Computed values

| Compound | Space group | System | Theory | Remark | Electron-wind coefficient K = Z*_wind ρ for current along the jump (negative for a push along the electron flow) [μΩ cm] |
|---|---|---|---|---|---|
| AuAl | P21/m | jump of one host Au atom into a neighboring Au vacancy, 3.1 Å jump with fractional vector -0.12, 0, -0.48, from the 2e Au site whose nearest neighbor is Al at 2.61 Å to the 2e Au site whose nearest neighbor is Al at 2.59 Å, cell with β = 92° | RPBE + a wind-force scattering model | the same calculation in r2SCAN missed its lab check | -58 |
| Nb | Im3̄m | exchange of a solute Pd atom with a neighboring Nb vacancy, migration path of 2.86 Å, initial-to-final site vector (0.5, 0.5, 0.5) in crystal coordinates | PBEsol + a wind-force scattering model | the same calculation in r2SCAN missed its lab check; its sign is often wrong in transition metals | 39 |
| Hf₂Si | I4/mcm | hop of a host Si atom into an adjacent Si vacancy, migration path of 2.59 Å, initial-to-final site vector (0, 0, -0.5) in crystal coordinates | RPBE + a wind-force scattering model | the same calculation in r2SCAN missed its lab check; the scattering model may not suit this case; its sign is often wrong in transition metals | 308 |
| CaSi₂ | R3̄m | hop of a host Ca atom into an adjacent Ca vacancy, migration path of 3.87 Å, initial-to-final site vector (0, 1, 0) in crystal coordinates | PBEsol + a wind-force scattering model | the same calculation in r2SCAN missed its lab check; the scattering model may not suit this case; may be far off, as the crystal has few carriers | 41 |
| Au | Fm3̄m | exchange of a solute Si atom with a neighboring Au vacancy, migration path of 2.92 Å, initial-to-final site vector (0, 0.5, 0.5) in crystal coordinates | RPBE + a wind-force scattering model | the same calculation in r2SCAN missed its lab check; another atom leaves its site on the way | -271 |
| Al₂Ti | Cmmm | hop of a host Al atom into an adjacent Al vacancy, Al(2d) → Al(4j), jump distance 2.86 Å, fractional displacement (0.5, -0.17, 0), cell with a < b | LAK + a wind-force scattering model | the same calculation in r2SCAN missed its lab check; the scattering model may not suit this case; its sign is often wrong in transition metals | -53 |
| Ru | P6₃/mmc | exchange of a solute Al atom with a neighboring Ru vacancy, migration path of 2.7 Å, initial-to-final site vector (1, 1, 0) in crystal coordinates | LAK + a wind-force scattering model | the same calculation in r2SCAN missed its lab check; its sign is often wrong in transition metals | 68 |
| Ir | Fm3̄m | exchange of a solute Ga atom with a neighboring Ir vacancy, migration path of 2.72 Å, initial-to-final site vector (0, 0.5, 0.5) in crystal coordinates | LAK + a wind-force scattering model | the same calculation in r2SCAN missed its lab check; its sign is often wrong in transition metals | 41 |
| Al₂Ca | Fd3̄m | hop of a host Ca atom into an adjacent Ca vacancy, migration path of 3.46 Å, initial-to-final site vector (0.25, 0.25, 0.25) in crystal coordinates | PBEsol + a wind-force scattering model | the same calculation in r2SCAN missed its lab check | -52 |
| ZrSi | Cmcm | hop of a host Zr atom into an adjacent Zr vacancy, migration path of 3.38 Å, initial-to-final site vector (-0.5, -0.21, -0.5) in crystal coordinates | PBEsol + a wind-force scattering model | the same calculation in r2SCAN missed its lab check; its sign is often wrong in transition metals | 168 |
| Mo | Im3̄m | exchange of a solute Si atom with a neighboring Mo vacancy, migration path of 2.73 Å, initial-to-final site vector (0.5, 0.5, 0.5) in crystal coordinates | LAK + a wind-force scattering model | the same calculation in r2SCAN missed its lab check; its sign is often wrong in transition metals | 83 |
| Cu | Fm3̄m | exchange of a solute Zr atom with a neighboring Cu vacancy, migration path of 2.53 Å, initial-to-final site vector (0, 0.5, 0.5) in crystal coordinates | r²SCAN + a wind-force scattering model | this method missed its lab check; may depend on the cell's size | -235 |